1. CaNi2Pd2Ga6 in Amm2: AM05 (remark: doubtful: it includes the strain energy of another functional's geometry) mixing enthalpy with respect to P-6m2 CaPd4Ga6 and P-6m2 CaNi4Ga6 -6.177 meV/atom